{"compound": "Li2AuIn", "space_group": "F-43m", "method": "r²SCAN", "enthalpy of formation [eV/atom]": -0.52}
{"compound": "Sr2Sn", "space_group": "Pnma", "method": "HSE06", "enthalpy of formation [eV/atom]": -0.69}
{"compound": "Zn(N3)2", "space_group": "C2", "experimental value": "Zn(N3)2 (phase not stated): formation enthalpy = 52 kcal/mol (298.15 K)", "method": "r²SCAN", "enthalpy of formation [eV/atom]": 0.40}
{"compound": "Ag3TiTe4", "space_group": "P-43m", "method": "r2SCAN+rVV10", "enthalpy of formation [eV/atom]": -0.28}
{"compound": "LiMgInO3", "space_group": "Imm2", "method": "r²SCAN", "enthalpy of formation [eV/atom]": -2.28}
{"compound": "TlBS3", "space_group": "P21/c", "method": "r²SCAN", "enthalpy of formation [eV/atom]": -0.45}
{"compound": "TlCu4S3", "space_group": "P4/mmm", "method": "r²SCAN", "enthalpy of formation [eV/atom]": -0.31}
{"compound": "Ag2WO4", "space_group": "Pnnm", "experimental value": "Ag2WO4 (phase not stated): formation enthalpy = -221.2 kcal/mol (298 K)", "method": "HSE06", "enthalpy of formation [eV/atom]": -1.26}
{"compound": "eta-Nb3Fe3N", "method": "r²SCAN", "enthalpy of formation [eV/atom]": -0.48}
{"compound": "MgNiIr", "space_group": "P4322", "method": "r²SCAN", "enthalpy of formation [eV/atom]": -0.30}
{"compound": "CaCuSn", "space_group": "F-43m", "method": "r²SCAN", "enthalpy of formation [eV/atom]": -0.36}
{"compound": "AgInSnSe4", "space_group": "I-4", "method": "HSE06+D3", "enthalpy of formation [eV/atom]": -0.46}